Calculated properties

the reaction Ni(Me-amd)2* → Ni(Me-amd)* + Me-amd* on Ni/Si-terminated NiSi(111) precovered with 2.6 Si per nm² (1.54 nm² cell, Me-amd: N,N'-dimethylacetamidinate) was studied in rev-vdW-DF2, where its transition-state Ni–N bond length for the bond being broken equals 2.59 angstrom, its magnitude of the imaginary vibrational wavenumber at the saddle point, slab kept rigid equals 45 1/cm and its net Bader charge of the adsorbate at the transition state equals -1.50 e.
the reaction Ni(dmap)* + H* → Ni* + Hdmap* on Al-terminated Ni2Al3(10-11) (Hdmap: 1-dimethylamino-2-propanol, dmap: 1-dimethylamino-2-propoxide) was studied in rev-vdW-DF2 (remark: the saddle is only one stage's, and another may be higher; DFT didn't follow the whole path), where its transition-state Ni–N bond length for the bond being broken equals 2.07 angstrom, its O-H separation at the saddle point for the nascent bond equals 1.28 angstrom, its magnitude of the imaginary vibrational wavenumber at the saddle point, slab kept rigid equals 1196 1/cm, its net Bader charge of the adsorbate at the transition state equals -2.25 e and its ΔE_ZPE‡ for the forward reaction equals -0.06 eV.